First-principles data

Calculations on a surface Al atom (bonded to H and 9 Al; level with the adsorbate-free surface's top heavy atom) beside the adsorbed product of the step B2H6 → H* + B2H5* (B2H6 dissociates at its B-H bond) on clean (111) surface of aluminum (coverage 0.91 per nm²) with PBEsol ΔSCF on r²SCAN+rVV10 geometries (remark: its lab check passed, but had no case like this; the product may have lower forms) yield an Al 2p3/2 BE (vs. E_F, one-point calibration to experiment) of 72.78 eV and a binding energy offset of the aluminum 2p3/2 photoemission peak from the substrate's own peak of 0.14 eV.

Calculations on a surface Al atom (bonded to F and 3 N; 1.7 Å below the adsorbate-free surface's top heavy atom; one of 2 alike) beside intact adsorbed ZrCl4 on AlN(0001), with three F for every four top Al atoms (coverage 1.00 per nm²) with r²SCAN ΔSCF on r²SCAN+rVV10 geometries (remark: its lab check passed, but had no case like this; the slab has an unscreened polarization field; the slab's own field lowers the top's lines by roughly 0.55 eV against the substrate's; its calibration, in a metal, may not carry over; a bond of the surface opens) yield an E_B(Al 2p3/2) (adsorbate-free surface E_vac = 0, calibrated to one experimental line) of 79.73 eV.